When F on O's site in orthorhombic Y2TiO5 in Pnma (site 4c at 0.49 0.25 0.11) is calculated with r2SCAN with HSE06 band edges (remark: further charges may be stable), the emission FWHM at 300 K for hole capture in charge state 0 is 0.67 eV.